Computed values

Calculations on P on O's site in InGaZnO4 (P2/m) (Ga and Zn ordered in rows, charge 0, spin 1/2, on the O site with 2 Ga and 2 Zn at a mean 2.03 Å, about Cs symmetry, nucleus: Ga with 3 O at 1.84 to 1.90 Å and 1 P at 2.21 Å, 2.21 Å from the atom with the most spin, mean of 2 alike) with r2SCAN on HSE06 geometries (remark: this charge is never the stable one; the isotropic part lacks core polarization; in a test radical the isotropic part was over 25% off the all-electron value) yield an isotropic hf interaction constant a of ⁶⁹Ga of -70.6 MHz and an anisotropic part (A∥ − a_iso)/2 of the ⁶⁹Ga hyperfine interaction of -2.03 MHz. Calculations on Si on Ga's site next to interstitial O in β-Ga2O3 (C2/m) (charge 0, spin 1/2, on the Ga site with 4 O at a mean 1.84 Å, about C1 symmetry, nucleus: Ga with 6 O at 1.93 to 2.10 Å, 2.49 Å from the atom with the most spin) with HSE06 (remark: this charge is never the stable one; the isotropic part lacks core polarization) yield an isotropic hf interaction constant a of ⁶⁹Ga of -37.0 MHz and an anisotropic part (A∥ − a_iso)/2 of the ⁶⁹Ga hyperfine interaction of -1.46 MHz. With DD-PBE0 on HSE06 geometries, we obtain for a F–F defect pair (F_i–F_i) in gallium nitride (GaN) (charge -1, spin 1/2, about Cs symmetry, nucleus: Ga with 4 N at 1.96 to 1.97 Å, 2.46 Å from the atom with the most spin) (remark: the isotropic part lacks core polarization) an isotropic hf interaction constant a of ⁶⁹Ga of -79.0 MHz and an anisotropic part (A∥ − a_iso)/2 of the ⁶⁹Ga hyperfine interaction of 2.51 MHz. Calculations on the Ga vacancy (V_Ga) in gallium arsenide (GaAs) (charge -2, spin 1/2, about C3v symmetry, nucleus: Ga with 4 As at 2.45 to 2.48 Å, 2.45 Å from the atom with the most spin, mean of 3 alike) with PBEsol on HSE06 geometries (remark: sensitive to the k-mesh; the isotropic part lacks core polarization) yield an isotropic hf interaction constant a of ⁶⁹Ga of -10.9 MHz and an anisotropic part (A∥ − a_iso)/2 of the ⁶⁹Ga hyperfine interaction of 3.53 MHz.